Relaxed structures from a DFT study of interstitial Al at the C core of the Lomer edge dislocation in SiC (F-43m)

They can include metastable forms and reference structures, such as a clean host or a free molecule. Learned potentials proposed many of the starting structures, and made any amorphous part.

The defect in the dipole's cell (AlC280Si280, charge +3), relaxed in r2SCAN:
561
Lattice="15.3561 -15.482 -1.5404 15.3562 15.482 1.5401 0 0 12.3218" pbc="T T T"
Si 15.336 -13.807 0.005
C 16.977 -12.724 0.001
C 13.937 -12.639 0.005
Si 18.816 -9.452 0
Si 15.743 -9.397 0.001
Si 12.736 -9.315 0.002
Si 9.728 -9.203 0.001
C 20.423 -8.36 0
C 14.275 -8.265 0.001
C 17.309 -8.308 0
C 8.186 -8.196 0
C 11.269 -8.208 0
Si 6.651 -5.162 0
Si 9.724 -5.162 0
Si 12.727 -5.074 0
Si 25.144 -5.066 0
Si 15.714 -4.995 0
Si 18.779 -4.968 0
Si 21.865 -4.947 0
C 8.187 -4.176 0
C 5.18 -4.059 0
C 11.194 -4.059 0
C 14.157 -3.907 0
C 17.199 -3.863 0
C 20.308 -3.797 0
C 23.486 -3.655 0
C 26.737 -3.748 0
Al 25.138 -2.555 0
Si 7.043 -1.04 0
Si 9.339 -1.04 0
Si 4.192 -0.677 0
Si 12.194 -0.679 0
Si 1.159 -0.576 0
Si 15.239 -0.584 0
Si 18.332 -0.513 0
Si 28.801 -0.483 0
Si 21.512 -0.338 0
Si 25.704 -0.15 0
C 15.085 -14.899 1.543
Si 14.082 -11.552 1.547
Si 17.125 -11.631 1.542
C 18.759 -10.563 1.541
C 15.668 -10.487 1.543
C 12.68 -10.372 1.543
Si 8.187 -7.182 1.541
Si 11.269 -7.186 1.541
Si 14.279 -7.197 1.541
Si 17.308 -7.201 1.542
Si 20.404 -7.227 1.543
Si 23.521 -7.242 1.547
C 6.64 -6.177 1.541
C 9.732 -6.177 1.541
C 12.774 -6.119 1.541
C 15.78 -6.085 1.541
C 18.853 -6.082 1.542
C 21.974 -6.044 1.546
Si 8.189 -3.174 1.54
Si 5.259 -3.018 1.541
Si 11.121 -3.018 1.541
Si 14.029 -2.824 1.541
Si 17.066 -2.764 1.542
Si 20.169 -2.681 1.55
C 6.775 -2.047 1.54
C 9.604 -2.047 1.541
C 3.94 -1.756 1.54
C 12.442 -1.758 1.54
C 15.454 -1.671 1.54
C 18.532 -1.613 1.541
C 28.602 -1.587 1.548
C 25.486 -1.403 1.511
Si 6.239 1.433 1.541
Si 10.143 1.431 1.541
Si 3.059 1.599 1.542
Si 13.327 1.594 1.541
Si 16.413 1.66 1.541
Si 19.433 1.762 1.543
Si 22.258 2.088 1.543
C 8.187 2.408 1.541
C 4.782 2.655 1.541
C 11.596 2.655 1.54
C 14.763 2.754 1.54
C 17.815 2.824 1.54
C 20.703 3.041 1.539
C 26.396 3.057 1.544
C 23.54 3.328 1.542
Si 6.611 5.93 1.541
Si 9.753 5.93 1.541
Si 12.913 6.027 1.54
Si 15.99 6.08 1.54
Si 18.996 6.161 1.54
Si 22.001 6.277 1.541
C 8.181 7.105 1.54
C 11.301 7.125 1.54
C 14.419 7.176 1.54
C 17.456 7.215 1.54
C 20.46 7.274 1.54
Si 19.004 10.407 1.54
Si 12.951 10.513 1.54
Si 16.016 10.486 1.54
C 14.522 11.629 1.54
C 17.571 11.576 1.54
Si 23.217 -2.596 1.642
Si 27.01 -2.631 1.643
C 21.688 -1.474 1.552
Si 27.687 1.802 1.559
Si 24.838 2.116 1.554
Si 15.327 -13.81 3.085
C 16.973 -12.725 3.082
C 13.923 -12.649 3.082
Si 15.744 -9.396 3.083
Si 18.818 -9.449 3.082
Si 12.736 -9.315 3.083
Si 9.727 -9.203 3.082
C 20.426 -8.358 3.083
C 14.275 -8.265 3.082
C 17.31 -8.307 3.082
C 8.186 -8.196 3.081
C 11.269 -8.207 3.081
Si 6.651 -5.162 3.081
Si 9.724 -5.161 3.081
Si 12.728 -5.073 3.081
Si 15.717 -4.993 3.082
Si 18.79 -4.96 3.086
Si 21.911 -4.91 3.101
Si 25.124 -4.875 3.085
C 8.187 -4.176 3.081
C 5.181 -4.059 3.081
C 11.194 -4.059 3.081
C 14.158 -3.907 3.081
C 17.202 -3.863 3.081
C 20.313 -3.798 3.084
C 26.769 -3.787 3.094
C 23.503 -3.703 3.101
Si 7.041 -1.04 3.081
Si 9.338 -1.04 3.081
Si 4.188 -0.677 3.082
Si 12.194 -0.679 3.081
Si 1.147 -0.577 3.085
Si 15.24 -0.584 3.082
Si 18.334 -0.513 3.087
Si 28.777 -0.487 3.101
Si 21.509 -0.337 3.109
Si 25.582 -0.322 3.104
C 5.9 0.378 3.081
C 10.479 0.378 3.081
C 2.807 0.516 3.081
C 13.575 0.514 3.081
C 16.66 0.573 3.081
C 19.752 0.669 3.084
C 27.351 0.683 3.081
C 22.725 1.06 3.077
C 24.365 1.064 3.073
Si 8.186 3.569 3.081
Si 4.905 3.756 3.082
Si 11.47 3.755 3.081
Si 14.611 3.845 3.081
Si 17.658 3.916 3.081
Si 20.609 4.101 3.081
Si 26.482 4.113 3.086
Si 23.541 4.296 3.084
C 6.594 4.781 3.082
C 9.778 4.782 3.082
C 12.973 4.919 3.082
C 16.068 4.99 3.08
C 19.054 5.104 3.08
C 22.011 5.269 3.081
C 25.073 5.271 3.082
Si 11.318 8.247 3.088
Si 14.421 8.281 3.081
Si 17.452 8.282 3.081
Si 20.461 8.295 3.081
C 9.738 9.422 3.1
C 12.862 9.413 3.081
C 15.947 9.399 3.081
C 18.955 9.363 3.081
Si 14.694 12.725 3.088
Si 17.713 12.66 3.082
C 16.292 13.817 3.08
C 15.075 -14.903 4.621
Si 14.077 -11.557 4.621
Si 17.124 -11.631 4.621
C 18.758 -10.563 4.621
C 15.665 -10.489 4.621
C 12.678 -10.374 4.621
Si 8.187 -7.181 4.621
Si 11.269 -7.185 4.621
Si 14.281 -7.196 4.621
Si 17.313 -7.198 4.622
Si 20.416 -7.216 4.625
Si 23.537 -7.212 4.623
C 6.64 -6.176 4.621
C 9.732 -6.176 4.621
C 12.775 -6.119 4.621
C 15.783 -6.084 4.621
C 18.858 -6.08 4.623
C 21.976 -6.043 4.628
Si 8.188 -3.174 4.621
Si 5.255 -3.017 4.621
Si 11.122 -3.017 4.621
Si 14.033 -2.823 4.621
Si 17.081 -2.761 4.622
Si 20.231 -2.666 4.627
Si 26.851 -2.653 4.639
Si 23.525 -2.513 4.639
C 6.773 -2.047 4.621
C 9.604 -2.047 4.621
C 3.933 -1.757 4.621
C 12.444 -1.758 4.621
C 15.46 -1.672 4.621
C 18.55 -1.614 4.621
C 28.542 -1.605 4.622
C 21.756 -1.479 4.623
C 25.326 -1.477 4.611
Si 6.237 1.433 4.622
Si 10.142 1.432 4.621
Si 3.055 1.598 4.622
Si 13.326 1.595 4.622
Si 16.412 1.661 4.622
Si 19.43 1.763 4.625
Si 27.662 1.775 4.628
Si 22.253 2.089 4.623
Si 24.835 2.092 4.624
C 8.187 2.409 4.622
C 4.781 2.655 4.622
C 11.595 2.655 4.622
C 14.762 2.755 4.621
C 17.813 2.827 4.621
C 20.7 3.044 4.62
C 26.388 3.049 4.621
C 23.544 3.32 4.619
Si 6.613 5.934 4.624
Si 9.753 5.935 4.623
Si 12.911 6.031 4.623
Si 15.989 6.081 4.621
Si 18.996 6.161 4.621
Si 22.001 6.277 4.622
C 8.182 7.108 4.625
C 11.301 7.127 4.625
C 14.418 7.178 4.621
C 17.456 7.215 4.621
C 20.46 7.273 4.621
Si 19.004 10.408 4.622
Si 12.939 10.523 4.633
Si 16.016 10.489 4.624
C 14.529 11.624 4.622
C 17.573 11.576 4.621
Si 15.327 -13.81 6.157
C 16.973 -12.725 6.16
C 13.923 -12.649 6.16
Si 15.745 -9.396 6.16
Si 18.82 -9.448 6.161
Si 12.736 -9.315 6.16
Si 9.727 -9.203 6.16
C 20.426 -8.358 6.161
C 14.275 -8.265 6.161
C 17.31 -8.307 6.161
C 8.186 -8.196 6.161
C 11.269 -8.207 6.161
Si 6.651 -5.161 6.161
Si 9.724 -5.161 6.161
Si 12.73 -5.072 6.161
Si 15.721 -4.991 6.161
Si 18.803 -4.954 6.161
Si 21.948 -4.878 6.161
Si 25.123 -4.869 6.161
C 8.187 -4.176 6.161
C 5.179 -4.058 6.161
C 11.195 -4.059 6.161
C 14.161 -3.907 6.161
C 17.208 -3.863 6.161
C 20.329 -3.793 6.161
C 26.755 -3.787 6.161
C 23.54 -3.683 6.161
Si 7.04 -1.04 6.161
Si 9.338 -1.04 6.161
Si 4.184 -0.677 6.161
Si 12.195 -0.679 6.161
Si 1.138 -0.579 6.161
Si 15.242 -0.585 6.161
Si 18.341 -0.514 6.161
Si 28.751 -0.503 6.161
Si 21.532 -0.352 6.161
Si 25.549 -0.348 6.161
C 5.899 0.378 6.161
C 10.479 0.377 6.161
C 2.803 0.515 6.161
C 13.575 0.514 6.161
C 16.661 0.573 6.161
C 19.756 0.67 6.161
C 27.334 0.675 6.161
C 22.724 1.065 6.161
C 24.361 1.066 6.161
Si 8.187 3.572 6.162
Si 4.905 3.757 6.162
Si 11.469 3.757 6.162
Si 14.609 3.846 6.162
Si 17.656 3.918 6.161
Si 20.608 4.101 6.161
Si 26.479 4.107 6.161
Si 23.543 4.29 6.161
C 6.595 4.783 6.162
C 9.778 4.785 6.162
C 12.971 4.921 6.162
C 16.066 4.991 6.161
C 19.053 5.105 6.161
C 22.013 5.266 6.161
C 25.073 5.268 6.161
Si 11.303 8.277 6.163
Si 14.418 8.283 6.163
Si 17.451 8.283 6.162
Si 20.461 8.295 6.161
C 12.87 9.406 6.164
C 15.948 9.398 6.162
C 18.955 9.363 6.161
C 9.74 9.46 6.157
Si 14.654 12.727 6.165
Si 17.701 12.66 6.162
C 16.275 13.814 6.161
C 15.085 -14.899 7.699
Si 14.083 -11.552 7.695
Si 17.126 -11.631 7.699
C 18.759 -10.563 7.701
C 15.668 -10.488 7.699
C 12.681 -10.372 7.699
Si 8.187 -7.182 7.701
Si 11.269 -7.185 7.701
Si 14.281 -7.197 7.7
Si 17.313 -7.198 7.699
Si 20.416 -7.216 7.697
Si 23.537 -7.212 7.699
C 6.641 -6.177 7.701
C 9.733 -6.177 7.701
C 12.775 -6.119 7.701
C 15.783 -6.084 7.701
C 18.858 -6.08 7.699
C 21.976 -6.043 7.694
Si 8.188 -3.174 7.701
Si 5.255 -3.017 7.701
Si 11.122 -3.017 7.701
Si 14.033 -2.823 7.701
Si 17.081 -2.761 7.7
Si 20.231 -2.666 7.695
Si 26.851 -2.653 7.683
Si 23.525 -2.513 7.683
C 6.773 -2.047 7.701
C 9.604 -2.047 7.701
C 3.933 -1.757 7.702
C 12.444 -1.759 7.701
C 15.46 -1.672 7.701
C 18.55 -1.614 7.701
C 28.542 -1.605 7.701
C 21.756 -1.479 7.7
C 25.326 -1.477 7.712
Si 6.237 1.433 7.701
Si 10.142 1.432 7.701
Si 3.055 1.598 7.7
Si 13.326 1.595 7.701
Si 16.412 1.661 7.7
Si 19.43 1.763 7.697
Si 27.662 1.775 7.694
Si 22.253 2.089 7.699
Si 24.835 2.092 7.698
C 8.187 2.409 7.701
C 4.781 2.654 7.701
C 11.595 2.655 7.701
C 14.762 2.755 7.701
C 17.812 2.827 7.701
C 20.7 3.044 7.702
C 26.388 3.049 7.701
C 23.544 3.32 7.703
Si 6.617 5.94 7.701
Si 9.753 5.942 7.701
Si 12.908 6.036 7.701
Si 15.989 6.081 7.701
Si 18.996 6.161 7.701
Si 22.001 6.277 7.7
C 8.187 7.116 7.701
C 11.297 7.135 7.701
C 14.42 7.175 7.702
C 17.456 7.215 7.701
C 20.46 7.273 7.701
Si 19.002 10.409 7.701
Si 12.926 10.534 7.701
Si 16.011 10.491 7.701
C 14.523 11.623 7.701
C 17.571 11.576 7.701
Si 15.336 -13.807 9.237
C 16.977 -12.724 9.241
C 13.937 -12.639 9.237
Si 15.744 -9.396 9.24
Si 18.818 -9.45 9.24
Si 12.737 -9.315 9.24
Si 9.728 -9.203 9.241
C 20.426 -8.358 9.239
C 14.275 -8.265 9.241
C 17.31 -8.307 9.24
C 8.186 -8.196 9.241
C 11.269 -8.208 9.241
Si 6.652 -5.162 9.241
Si 9.724 -5.162 9.241
Si 12.728 -5.073 9.241
Si 15.717 -4.993 9.24
Si 18.79 -4.96 9.236
Si 21.912 -4.91 9.221
Si 25.124 -4.875 9.237
C 8.188 -4.176 9.242
C 5.181 -4.059 9.242
C 11.194 -4.059 9.242
C 14.158 -3.907 9.241
C 17.202 -3.863 9.241
C 20.313 -3.798 9.238
C 26.769 -3.787 9.228
C 23.503 -3.703 9.221
Si 7.041 -1.04 9.241
Si 9.338 -1.04 9.241
Si 4.188 -0.677 9.241
Si 12.194 -0.679 9.241
Si 1.147 -0.577 9.238
Si 15.24 -0.584 9.24
Si 18.334 -0.513 9.235
Si 28.777 -0.487 9.221
Si 21.509 -0.337 9.213
Si 25.581 -0.322 9.218
C 5.901 0.378 9.241
C 10.479 0.377 9.241
C 2.807 0.516 9.241
C 13.575 0.514 9.241
C 16.66 0.573 9.241
C 19.752 0.669 9.238
C 27.351 0.683 9.241
C 22.725 1.06 9.245
C 24.365 1.064 9.249
Si 8.187 3.572 9.241
Si 4.906 3.757 9.24
Si 11.47 3.757 9.241
Si 14.61 3.846 9.241
Si 17.658 3.917 9.241
Si 20.609 4.101 9.241
Si 26.482 4.113 9.236
Si 23.541 4.296 9.238
C 6.595 4.783 9.24
C 9.779 4.785 9.241
C 12.972 4.921 9.24
C 16.067 4.99 9.242
C 19.054 5.104 9.242
C 22.011 5.269 9.241
C 25.073 5.27 9.241
Si 11.303 8.277 9.24
Si 14.418 8.283 9.239
Si 17.451 8.283 9.241
Si 20.461 8.295 9.241
C 12.87 9.406 9.239
C 15.948 9.398 9.241
C 18.955 9.363 9.241
C 9.74 9.46 9.245
Si 14.654 12.727 9.238
Si 17.701 12.66 9.241
C 16.275 13.814 9.242
Si 23.217 -2.595 10.68
Si 27.01 -2.631 10.679
C 15.095 -14.898 10.782
Si 14.084 -11.551 10.782
Si 17.127 -11.631 10.781
C 18.759 -10.563 10.781
C 15.669 -10.488 10.782
C 12.682 -10.372 10.782
Si 8.187 -7.182 10.782
Si 11.269 -7.186 10.782
Si 14.279 -7.198 10.781
Si 17.308 -7.201 10.781
Si 20.404 -7.227 10.779
Si 23.521 -7.242 10.775
C 6.641 -6.177 10.782
C 9.733 -6.177 10.782
C 12.774 -6.119 10.782
C 15.78 -6.085 10.781
C 18.853 -6.082 10.78
C 21.974 -6.044 10.776
Si 8.189 -3.174 10.782
Si 5.259 -3.018 10.782
Si 11.121 -3.018 10.782
Si 14.029 -2.824 10.781
Si 17.066 -2.764 10.78
Si 20.169 -2.682 10.772
C 6.775 -2.047 10.782
C 9.604 -2.047 10.782
C 3.94 -1.757 10.782
C 12.442 -1.758 10.782
C 15.454 -1.671 10.782
C 18.532 -1.613 10.781
C 28.602 -1.587 10.775
C 21.688 -1.474 10.77
C 25.485 -1.404 10.812
Si 6.24 1.433 10.781
Si 10.142 1.432 10.781
Si 3.059 1.599 10.781
Si 13.326 1.594 10.781
Si 16.413 1.66 10.781
Si 19.433 1.762 10.779
Si 27.687 1.802 10.763
Si 22.258 2.088 10.779
Si 24.838 2.116 10.768
C 8.187 2.409 10.781
C 4.783 2.655 10.781
C 11.596 2.655 10.781
C 14.763 2.754 10.781
C 17.815 2.824 10.782
C 20.703 3.041 10.783
C 26.396 3.057 10.778
C 23.54 3.328 10.781
Si 6.614 5.934 10.779
Si 9.753 5.935 10.78
Si 12.911 6.031 10.78
Si 15.989 6.081 10.782
Si 18.996 6.161 10.782
Si 22.001 6.277 10.781
C 8.182 7.108 10.778
C 11.301 7.127 10.777
C 14.418 7.177 10.782
C 17.456 7.215 10.782
C 20.46 7.274 10.782
Si 19.004 10.408 10.781
Si 12.939 10.523 10.769
Si 16.016 10.489 10.779
C 14.529 11.624 10.781
C 17.573 11.576 10.782
C 5.903 0.379 12.322
C 10.479 0.378 12.322
C 2.812 0.517 12.322
C 13.575 0.514 12.322
C 16.661 0.572 12.322
C 19.758 0.664 12.322
C 27.409 0.731 12.322
C 22.741 1.053 12.322
C 24.381 1.098 12.322
Si 8.186 3.57 12.322
Si 4.906 3.756 12.322
Si 11.471 3.755 12.322
Si 14.611 3.845 12.322
Si 17.659 3.916 12.322
Si 20.609 4.101 12.322
Si 26.483 4.113 12.322
Si 23.542 4.298 12.322
C 6.594 4.781 12.321
C 9.779 4.782 12.321
C 12.973 4.919 12.321
C 16.068 4.989 12.322
C 19.054 5.104 12.322
C 22.011 5.269 12.322
C 25.074 5.27 12.322
Si 11.318 8.247 12.315
Si 14.421 8.281 12.322
Si 17.452 8.282 12.322
Si 20.461 8.295 12.322
C 9.738 9.422 12.303
C 12.862 9.413 12.322
C 15.947 9.399 12.322
C 18.955 9.363 12.322
Si 14.694 12.725 12.315
Si 17.713 12.66 12.321
C 16.292 13.817 12.322
